Calculated properties

| formula | space group | theory | E_form [eV/atom] |
|---|---|---|---|
| SnBeCTe | I212121, #24 | PBEsol | 0.48 |